DFT results

MACE-MPA-0 (machine-learned potential) run on V₄Ni (No. 12) finished: G_Hill = 61.47 GPa, VRH-averaged elastic modulus E = 166.0 GPa, isotropic Poisson ratio (VRH) = 0.350, longitudinal wave speed cL in a polycrystal = 6.267 km/s, transverse acoustic velocity vT in polycrystalline form = 3.009 km/s, ΘD (elastic) = 430.2 K
PBEsol run on NaCaLaBr₆ (No. 143) finished: G_Hill = 15.07 GPa, VRH-averaged elastic modulus E = 39.58 GPa, C11 = 51.31 GPa, C12 = 22.90 GPa, C13 = 30.18 GPa
PET-OMAD-S (machine-learned potential) run on ordered YSb₀.₂₅As₀.₇₅ (No. 221) finished: G_Hill = 41.78 GPa, VRH-averaged elastic modulus E = 103.4 GPa, highest zone-center phonon frequency of the computed cell = 217.6 cm^-1, YSb–YAs mixing energy (Fm3̄m endmembers as reference) = 43.79 meV per atom, isotropic Poisson ratio (VRH) = 0.237, longitudinal wave speed cL in a polycrystal = 4.566 km/s
PET-OMAD-S (machine-learned potential) run on TiCoSi (No. 62) finished: G_Hill = 94.08 GPa, VRH-averaged elastic modulus E = 239.9 GPa, isotropic Poisson ratio (VRH) = 0.275, longitudinal wave speed cL in a polycrystal = 7.163 km/s, transverse acoustic velocity vT in polycrystalline form = 3.989 km/s, ΘD (elastic) = 567.9 K
PBEsol run on In₂S₂Te (No. 109) finished: G_Hill = 10.65 GPa, VRH-averaged elastic modulus E = 26.31 GPa, C11 = 33.65 GPa, C12 = 7.81 GPa, C13 = 8.93 GPa
PET-MAD-S 1.6 (machine-learned potential) run on Rh₂AgSn (No. 225) finished: G_Hill = 38.07 GPa, VRH-averaged elastic modulus E = 104.7 GPa, C11 = 160.8 GPa, C12 = 130.1 GPa, C44 = 68.75 GPa, isotropic Poisson ratio (VRH) = 0.376
PET-OMat-S (machine-learned potential) run on MgGaBi (No. 216) finished: G_Hill = 9.60 GPa, VRH-averaged elastic modulus E = 26.59 GPa, C11 = 69.06 GPa, C12 = 23.33 GPa, C44 = 4.88 GPa, isotropic Poisson ratio (VRH) = 0.385
MACE-MPA-0 (machine-learned potential) run on Sr2AuO2Br (R-3m) finished: G_Hill = 14.39 GPa, VRH-averaged elastic modulus E = 38.86 GPa, C11 = 69.84 GPa, C12 = 35.56 GPa, C13 = 25.10 GPa, C33 = 77.89 GPa
EAM (force field) run on Ni5AuPd2 (Cmmm) finished: G_Hill = 44.98 GPa, VRH-averaged elastic modulus E = 121.9 GPa, highest zone-center phonon frequency of the computed cell = 255.8 cm^-1, Ni₃Pd–Au₃Pd mixing energy (I4/mmm endmembers as reference) = -1.751 meV per atom, isotropic Poisson ratio (VRH) = 0.355, longitudinal wave speed cL in a polycrystal = 4.200 km/s
PET-OMat-S (machine-learned potential) run on ordered Hg₀.₅Zn₀.₅Se (No. 26) finished: G_Hill = 18.85 GPa, VRH-averaged elastic modulus E = 49.98 GPa, isotropic Poisson ratio (VRH) = 0.326, longitudinal wave speed cL in a polycrystal = 3.345 km/s, transverse acoustic velocity vT in polycrystalline form = 1.700 km/s, ΘD (elastic) = 189.1 K
SOGGA run on In₂BP₃ (No. 119) finished: G_Hill = 38.76 GPa, VRH-averaged elastic modulus E = 101.4 GPa, C11 = 143.9 GPa, C12 = 41.83 GPa, C13 = 68.25 GPa, C33 = 157.6 GPa
PBEsol run on ordered CdS₀.₅Se₀.₂₅Te₀.₂₅ (No. 38) finished: G_Hill = 15.60 GPa, VRH-averaged elastic modulus E = 42.60 GPa, isotropic Poisson ratio (VRH) = 0.365, longitudinal wave speed cL in a polycrystal = 3.692 km/s, transverse acoustic velocity vT in polycrystalline form = 1.702 km/s